First-principles data

## bcc Mo(110) / Sc-terminated CrB-type ScSi(010) junction, listed from the bottom up, matched at 12:6 surface cells, strained by up to 1.7%, close-packed rows parallel
r2SCAN + Landauer transport results
remark: this method missed its lab check on sharp joins of pure metals; an idealized interface
specific resistance: 3.04 fΩ m²
R̄ (incident from bottom Mo): 82.3 %
R̄ for electrons incident from the upper ScSi: 39.5 %
ballistic Landauer conductance per unit area: 0.2001 ×10¹⁵ S/m²

## the asymmetric 35.4° grain boundary (1 -4 1)/(-11 -4 5) (Σ27) in CsCl-type OsAl
PBEsol + Landauer transport results
remark: the same calculation in r2SCAN missed its lab check on pure metals' clean boundaries
specific resistance: 1.72 fΩ m²
mean electron reflectance with the (1 -4 1) grain as the incident side: 69.3 %
mean electron reflectance with the (-11 -4 5) grain as the incident side: 70.3 %
ballistic Landauer conductance per unit area: 0.4051 ×10¹⁵ S/m²

## sigma-17 [1-10] symmetric tilt boundary on (334) in face-centred cubic Au
PBEsol + spin-orbit coupling + Landauer transport results
remark: the same calculation in r2SCAN missed its lab check; a lower structure may exist; may depend on the cell's size; the boundary changed form in its last relaxation
specific resistance: 0.223 fΩ m²
average probability of electron reflection: 15.8 %
ballistic Landauer conductance per unit area: 0.7097 ×10¹⁵ S/m²

## the L12 Al3Sc(111) / 3.5 F atoms per nm² / L12 Al3Sc(111) junction, listed from the bottom up, close-packed rows parallel, the two leads aligned
LAK + Landauer transport results
remark: the same calculation in r2SCAN missed its lab check on sharp joins of pure metals; an idealized interface
specific resistance: 1.90 fΩ m²
average probability of electron reflection: 50.7 %
ballistic Landauer conductance per unit area: 0.2662 ×10¹⁵ S/m²